Computed values

| Compound | Symmetry | Method | Result |
|---|---|---|---|
| Sr7Au3 intermetallic | #186 | DFT-r2SCAN | density 5.19 g/cm³; energy above competing phases -1 meV/atom; cohesive energy 2.82 eV/atom; states at Fermi level 0.70 per eV per atom |
| BaCu2Te2 (barium copper telluride) | #62 | DFT-r2SCAN | density 6.68 g/cm³; energy above competing phases 27 meV/atom; cohesive energy 3.74 eV/atom |